Simulation summary

1. KHfF5 [C2/c]: r²SCAN ΔE_f -3.8 eV atom⁻¹
2. NiCu4Zn [Cmmm]: r²SCAN ΔE_f -0.1 eV atom⁻¹
3. AgScF4 [P21/c]: r2SCAN+rVV10 ΔE_f -3.2 eV atom⁻¹
4. CoCr2N3 [P3m1]: r²SCAN ΔE_f -0.4 eV atom⁻¹
5. HfReSi [P-62m]: r²SCAN ΔE_f -0.8 eV atom⁻¹
6. TbMgNi2 [Fm-3m]: r²SCAN ΔE_f -0.2 eV atom⁻¹
7. ThNiSi [I41md]: r2SCAN+rVV10 ΔE_f -0.8 eV atom⁻¹
8. Ti2B2H [R-3m], no spin: r²SCAN ΔE_f -0.8 eV atom⁻¹